Crystal, System, Functional, Remark, Result
(101) face of alpha-cristobalite SiO2 with 2.4 O-bound trimethylsilyl groups and 2.4 OH groups per square nanometre, "C atom (in a molecule with no bond to the surface; bonded to 3 H and C; 0.5 Å below the adsorbate-free surface's top heavy atom) of intact adsorbed Hf(MeCp)2Me(OMe), adsorption density 0.61 nm⁻²", HSE06 ΔSCF on r2SCAN+rVV10 geometries, not checked against measurements; one of several forms of this termination, "core-level C 1s binding-energy shift (relative to C bonded to 3 H and C in gaseous Hf(MeCp)2Me(OMe), 1.50 Å from its heavy neighbour) -1.43 eV"
"Mo(110), with half a layer of O in threefold hollows (2×1)", "C atom (in C8H21N2Si; bonded to N and 3 C; one of 2 alike) of reacted SiH2(NHtBu)2 (split into C8H21N2Si (on O) and H (on Mo)), coverage 0.55 per nm²", PBEsol ΔSCF on r2SCAN+rVV10 geometries, not checked against measurements; other products may be lower, "core-level C 1s binding-energy shift (relative to C bonded to N and 3 C in gaseous SiH2(NHtBu)2, after adding the adsorbate-free surface's work function) 0.04 eV"
surface-hydroxylated m-HfO2(-111) (2.3 OH_t and 2.3 OH_br per nm²), "C atom (in C4H11HfN2; bonded to 3 H and N; one of 3 alike) of the adsorbed product of the step O-Hf(NMe2)3* → O-Hf(NMe2)(NMeCH2)* + HNMe2 (earlier: Hf(NMe2)4 binds at O-H and loses NMe2 as HNMe2), adsorption density 0.76 nm⁻²", PBEsol ΔSCF on r2SCAN+rVV10 geometries, not checked against measurements; the product may have lower forms, "core-level C 1s binding-energy shift relative to C bonded to 3 H and N in gaseous Hf(NMe2)4, a mean over 8 such atoms -0.39 eV"
Ru(0001) with 1 ML of H in fcc sites, "C atom (in a molecule with no bond to the surface; bonded to 3 H and N; one of 2 alike) of intact adsorbed SiMe3(NMe2), adsorption density 0.99 nm⁻²", RPBE ΔSCF on r2SCAN+rVV10 geometries, not checked against measurements, "core-level C 1s binding-energy shift (relative to C bonded to 3 H and N in gaseous SiMe3(NMe2), after adding the adsorbate-free surface's work function) -1.17 eV"